Formula  Space group  System  Method  Result
BaCu2Al  R-3m  -  HSE06  density of states N(E) averaged over approximately EF ± 0.2 eV 0.440 states/eV per atom; average vF 6.694 10⁵ m/s
Hf₅Mn₄Ru(110)  P4/mmm  4.4-Å-thick slab  GGA-PBEsol  density of states N(E) averaged over approximately EF ± 0.2 eV 1.132 states/eV per atom; spin polarization P close to the Fermi level -34.34 %; largest local spin magnetic moment μ_spin 2.203 Bohr magnetons